compound; space group; system; theory; remark; activation barrier for capture of an electron at charge +1, Marcus model [eV]
alpha-quartz SiO2; P3221; C on Si's site next to a vacancy of O, net spin 1 μB at charge +1 and 0 μB at charge 0, in a metastable form at charge +1; HSE; "one charge is never the lowest (negative U); other motions may carry the capture; one vibration describes it poorly; such barriers missed their lab check, and real ones can be far lower"; 0.16
alpha-aluminium oxide; R3̄c; Sn substitutional on Al (Sn_{Al}), net magnetization 0 μB (q = +1), 1 μB (q = 0); HISS; "one charge is never the lowest (negative U); such barriers missed their lab check, and real ones can be far lower"; 0.05